Calculated properties

BEEF-vdW run on CeMo2CSi2 (#123), Ga-for-Si substitution, 1 in 8 finished: substitutional energy = 0.43 eV
rVV10 run on TiMnS4 (#10) finished: B0 = 37 GPa
MACE-MPA-0+D3(BJ) (machine-learned potential) run on Hg7Se2Te5 (#8), neutral vacant Se site (site 1 of 2), 42-atom cell, from the pure elements finished: formation energy = 1.07 eV
r²SCAN run on ordered In0.5Ga1.5NAs (#156) finished: formation enthalpy = -0.07 eV/atom
HSE run on LaNi2SbC (#63) finished: density of states N(E) averaged over approximately EF ± 0.4 eV = 0.510 states/eV per atom
GGA-PBEsol run on Mo3Co2PtAl2 (#6), neutral vacant Al site (12-fold site), 32-atom cell finished: mean radial shift ⟨Δr⟩ of the defect's first neighbours (negative if inward) = -0.051 Å, maximum change in position of a host atom = 0.212 Å
r²SCAN run on TiNbMoCo(100) slab (#44), 8.0 Å film (remark: doubtful: the cells may differ in a second way, such as a distortion that only some of them made, so their differences needn't come from the stated change) finished: near-EF spin polarization = -5.81 %, maximum site-projected spin moment = 1.497 Bohr magnetons
PET-OMat-S (machine-learned potential) run on ordered Sc0.75In0.25N (#59), Ti-for-Sc substitution (site 2 of 3), 1 in 12 finished: substitutional energy = 0.76 eV
PET-OMat-S (machine-learned potential) run on YZrZn2 (Fm-3m), Sc substituting for Y, 1 in 8 finished: substitutional energy = -0.12 eV
GGA-PBEsol run on Ag2HgI4 (I-42m), (101) surface, 5.7 Å film finished: electron affinity χ = 3.88 eV
HSE run on zinc-blende BP (F-43m), (110) surface, 14.4 Å film finished: calculated band gap Eg = 1.18 eV; vs experiment: bulk BP (F-43m): band gap = 2.0 eV (298 K)
GGA-PBEsol run on AlB2 (P6/mmm), (11-20) surface, 7.5 Å film finished: calculated band gap Eg = 0.00 eV
MACE-MPA-0 (machine-learned potential) run on Nb2Co3Al (#194) finished: second-order elastic constant C44 = 48.78 GPa, Poisson's ratio (Voigt–Reuss–Hill average) = 0.339, longitudinal sound velocity vl (polycrystalline) = 6.004 km s⁻¹, polycrystalline transverse sound velocity = 2.961 km s⁻¹, Debye temperature ΘD from the average sound velocity = 418.8 K
sX-LDA run on AlBN2(11-20) slab (#160), 8.5 Å film finished: electron affinity χ = 2.45 eV
r²SCAN+D3(BJ) run on RbLiWO4(100) slab (#82), 5.8 Å film finished: surface formation energy = 0.38 J m⁻²
LDA run on Sc2C (R-3m) (remark: doubtful: it includes the strain energy of another functional's geometry) finished: formation enthalpy = -0.48 eV/atom